Computed values

trigonal Pd2AuTe6 (No. 162), (0001) biaxial strain, ε = +2.4% / hybrid DFT (HSE06) / computed band-gap energy: 0.00 eV
orthorhombic TaCo (No. 63) / hybrid DFT (HSE06) / bulk modulus B_0: 255 GPa
Cd3HgSe4 (Pmm2) / SevenNet-l3i5 (machine-learned potential) / Voigt–Reuss–Hill shear modulus: 13.35 GPa / Young's modulus (Voigt–Reuss–Hill average): 36.39 GPa / polycrystalline Poisson's ratio ν (Hill average): 0.363 / polycrystalline longitudinal sound velocity: 3.255 km/s / polycrystalline shear wave velocity: 1.507 km/s / Debye temperature (elastic): 162.4 K
Tl2CdPbS4 (P42/mcm) / hybrid DFT (HSE06) (remark: doubtful: it includes the strain energy of another functional's geometry) / energy relative to the I-42m ordering: 117.9 meV atom⁻¹
PtTe2 (P-3m1), +2% biaxial strain in the (0001) plane / DFT (r2SCAN) / mean density of states in a window of roughly ±0.2 eV centred on E_F: 0.399 states/eV per atom / mean Fermi velocity ⟨v_F⟩: 5.061 10⁵ m/s / strain energy per atom: 10.08 meV atom⁻¹ / ⟨σ_∥⟩ (tension positive): 3.064 GPa
monoclinic Sc3CrN4 (No. 13) / DFT-PBEsol (remark: not the ground state) / magnetic moment per atom: 0.33 Bohr magnetons per atom
IrPt (I41/amd) / RPA@r2SCAN (remark: doubtful: it includes the strain energy of another functional's geometry) / E_form: 0.05 eV atom⁻¹
triclinic C4H24Cl2N8NiO8S4 (No. 2) / r2SCAN+rVV10 (remark: doubtful: it includes the strain energy of another functional's geometry) / E_form: -0.49 eV atom⁻¹
rhombohedral SrGeF (No. 166) / hybrid DFT (HSE06) / E_form: -2.26 eV atom⁻¹
tetragonal Ti2Ag (No. 139), -0.75% [001] uniaxial strain / DFT (r2SCAN) / computed band-gap energy: 0.00 eV
tetragonal Ir3Au (No. 139) / DFT-PBEsol / mean atomic volume: 14.7 Å³ per atom
tetragonal HfFeBC (No. 129), (001) biaxial strain, ε = +4.5% / PET-OMat-S (machine-learned potential) (remark: not the ground state) / strain energy per atom: 57.60 meV atom⁻¹ / ⟨σ_∥⟩ (tension positive): 17.80 GPa